DFT results

Calculations on BaMg₂(BO₃)₂ (space group P-1) with r2SCAN yield an elastic constant (C24) of -19.6 GPa, an elastic constant (C25) of 2.7 GPa, an elastic constant (C26) of -11.1 GPa, an elastic constant (C34) of -12.4 GPa, an elastic constant (C35) of 7.0 GPa and an elastic constant (C36) of 11.8 GPa.

With r2SCAN, we obtain for TlTcF₆ (space group R-3m) an elastic constant (C11) of 32.5 GPa, an elastic constant (C12) of 22.6 GPa, an elastic constant (C13) of 7.3 GPa, an elastic constant (C33) of 42.6 GPa, an elastic constant (C44) of 4.1 GPa and an elastic constant (C14) of -2.3 GPa.